Calculated properties

r2SCAN predicts that Ta2GaC (R-3m) has a ρλ perpendicular to the c-axis of 10.42 10⁻¹⁶ Ω m² and a ρλ along the c-axis of 12.44 10⁻¹⁶ Ω m². PBEsol predicts that NiLaSi₂ (R3̄m, rhombohedral) (lattice fixed to that of SrNiSi₂) has a ρλ perpendicular to the c-axis of 13.60 10⁻¹⁶ Ω m² and a ρλ along the c-axis of 18.41 10⁻¹⁶ Ω m². PBEsol predicts that Ag₂Au₂La (I4/mmm, tetragonal) has a ρλ perpendicular to the c-axis of 18.82 10⁻¹⁶ Ω m², a ρλ along the c-axis of 11.49 10⁻¹⁶ Ω m² and a Poisson's ratio (Voigt–Reuss–Hill average) of 0.393. r2SCAN predicts that Pd₃Pt (P6̄m2, hexagonal) has a ρλ perpendicular to the c-axis of 4.045 10⁻¹⁶ Ω m² and a ρλ along the c-axis of 8.371 10⁻¹⁶ Ω m². r2SCAN predicts that AgRuMo₂ (P4mm, tetragonal) has a ρλ perpendicular to the c-axis of 10.98 10⁻¹⁶ Ω m² and a ρλ along the c-axis of 16.25 10⁻¹⁶ Ω m². PBEsol predicts that Ga₂Cu₂ScMg (P3̄m1, trigonal) has a ρλ perpendicular to the c-axis of 13.07 10⁻¹⁶ Ω m², a ρλ along the c-axis of 8.260 10⁻¹⁶ Ω m², a Poisson's ratio (Voigt–Reuss–Hill average) of 0.247, a vL (polycrystal) of 5.097 km/s, a shear sound speed (polycrystalline) of 2.953 km/s and an elastic Debye temperature θD of 389.6 K. TM predicts that B1 zirconium(III) nitride ((111) in-plane biaxial strain of +1.5%) has a ρλ perpendicular to the c-axis of 6.801 10⁻¹⁶ Ω m², a ρλ along the c-axis of 6.866 10⁻¹⁶ Ω m², an E(ε) − E(0) of 6.551 meV atom⁻¹ and a direction-averaged in-plane stress σip (positive for tension) of 6.058 GPa. r2SCAN predicts that AlNbTa (I4mm, tetragonal) has a ρλ perpendicular to the c-axis of 10.97 10⁻¹⁶ Ω m² and a ρλ along the c-axis of 11.16 10⁻¹⁶ Ω m². SG4 predicts that InPdBa (P6̄m2, hexagonal) has a ρλ perpendicular to the c-axis of 14.82 10⁻¹⁶ Ω m² and a ρλ along the c-axis of 18.66 10⁻¹⁶ Ω m². PBEsol gives ordered Mg₀.₅Zn₀.₅Ti (P4mm, tetragonal) (lattice fixed to that of MgSc₂Zn) a ρλ perpendicular to the c-axis of 17.84 10⁻¹⁶ Ω m² and a ρλ along the c-axis of 12.90 10⁻¹⁶ Ω m². r2SCAN predicts that PdPtRhNb (I4̄m2, tetragonal) (lattice fixed to that of NbRhPtCu) has a ρλ perpendicular to the c-axis of 12.75 10⁻¹⁶ Ω m² and a ρλ along the c-axis of 9.126 10⁻¹⁶ Ω m². PBEsol gives CuPd₂ (I4/mmm, tetragonal) (lattice fixed to that of Au₂Cu) a ρλ perpendicular to the c-axis of 7.099 10⁻¹⁶ Ω m² and a ρλ along the c-axis of 8.908 10⁻¹⁶ Ω m². r2SCAN predicts that ZnAg₂Au (I4/mmm, tetragonal) has a ρλ perpendicular to the c-axis of 9.209 10⁻¹⁶ Ω m² and a ρλ along the c-axis of 8.566 10⁻¹⁶ Ω m². r2SCAN predicts that NiAs-type CuSn has a ρλ perpendicular to the c-axis of 8.591 10⁻¹⁶ Ω m² and a ρλ along the c-axis of 10.20 10⁻¹⁶ Ω m². PBEsol predicts that CuRu₂ (I4/mmm, tetragonal) has a ρλ perpendicular to the c-axis of 5.501 10⁻¹⁶ Ω m² and a ρλ along the c-axis of 11.88 10⁻¹⁶ Ω m². PBEsol gives AlPdNb (P6₃/mmc, hexagonal) a ρλ perpendicular to the c-axis of 17.15 10⁻¹⁶ Ω m², a ρλ along the c-axis of 5.077 10⁻¹⁶ Ω m², a Poisson's ratio (Voigt–Reuss–Hill average) of 0.359, a vL (polycrystal) of 5.546 km/s, a shear sound speed (polycrystalline) of 2.603 km/s and an elastic Debye temperature θD of 350.2 K.